First-principles data

Calculations on CsKAgGaF6 in F-43m with DFT (PBE) yield an εs of 18.

With DFT-LDA, we obtain for ordered In0.5Sc0.5N in Pmmn, #59 an εs of 40.